Computed values

Calculations on the pre-reactive complex for gas-phase ligand exchange between MoO2(C2H5)Br and Zn(C2H5)2 to form MoO2(C2H5)2 and Zn(C2H5)Br (multiplicity = 1) with ωB97X-D3(BJ) yield a d(Zn–Br) for the bond formed by the reaction of 3.27 Å and a Mayer bond index of the Zn-Br bond that the reaction creates of 0.00.